Q: What does rev-vdW-DF2 give for solid C3H6Cl6Si3 (SMILES Cl[Si]1(Cl)C[Si](Cl)(Cl)C[Si](Cl)(Cl)C1) (2 formula units per primitive cell of the P-1 molecular crystal)?
A: The mean Si-Cl bond length is 2.068 Å, the mean Si-C bond length is 1.867 Å, the shortest intermolecular Cl-H contact is 2.83 Å, the shortest intermolecular Cl-Cl contact is 3.51 Å and the shortest intermolecular Cl-C contact is 3.72 Å.

Q: What does rev-vdW-DF2 give for solid Si5H8Cl4 (SMILES Cl[SiH2][Si]([SiH2]Cl)([SiH2]Cl)[SiH2]Cl) (molecular solid, space group: I-4, formula units per primitive cell: 1)?
A: The mean Si-Cl bond length is 2.102 Å, the mean Si-Si bond length is 2.357 Å, the shortest intermolecular Cl-Si contact is 3.43 Å, the shortest intermolecular Si-Si contact is 4.06 Å and the shortest intermolecular Si-H contact is 3.32 Å.